Simulation summary

Within GAM, the (10-11) surface of VW8Mo4 in R-3m (7.6 Å film) (remark: doubtful: it includes the strain energy of another functional's geometry) is found to have a surface energy of 4.50 J/m2.
Ti$_{6}$CoCu$_{5}$(010) in Cmm2, #35 (6.5 Å slab) was studied in EAM (force field), where its surface energy equals 1.50 J/m2.
MgBeSn$_{2}$As$_{4}$(100) in I$\bar{4}$, #82 (8.7 Å slab) was studied in MACE-MPA-0 (machine-learned potential), where its surface energy equals 0.68 J/m2.
perovskite SmScO$_{3}$(100) (5.7 Å slab) was studied in PET-OMat-S (machine-learned potential), where its surface energy equals 1.14 J/m2.
The (100) surface of Ga2BAs2Sb in Imm2 (9.7 Å film) was studied in BLYP (remark: doubtful: it includes the strain energy of another functional's geometry), where its surface energy equals 0.39 J/m2.
The (10-10) surface of SrAu2Cu in R-3m (6.4 Å film) was studied in SevenNet-l3i5 (machine-learned potential), where its surface energy equals 0.75 J/m2.
The (110) surface of PtAu in P4/nmm (7.9 Å film) was studied in DFT (PBEsol), where its surface energy equals 1.73 J/m2.
NbSn$_{2}$(100) in I4/mmm, #139 (3.6 Å slab) was studied in r2SCAN+SOC (remark: doubtful: it includes the strain energy of another functional's geometry), where its surface energy equals 1.27 J/m2.
Pb$_{3}$SnS$_{3}$Se(11$\bar{2}$0) in R3m, #160 (4.2 Å slab) was studied in DFT (PBEsol), where its surface energy equals 0.24 J/m2.
Within HSE06 hybrid DFT, rutile MgF$_{2}$(110) (16.4 Å slab) is found to have a surface energy of 0.65 J/m2.
Hf$_{2}$PtNiSi$_{2}$(11$\bar{2}$0) in R3m, #160 (4.2 Å slab) was studied in DFT (PBEsol), where its surface energy equals 2.24 J/m2.
Experimentally, Fe2O3 (haematite, R-3c) has a mean surface energy of 1.357 J/m² (surface free energy in vacuo). Within SevenNet-l3i5 (machine-learned potential), the (10-11) surface of Fe2O3 in R-3c (7.8 Å film) is found to have a surface energy of 1.35 J/m2.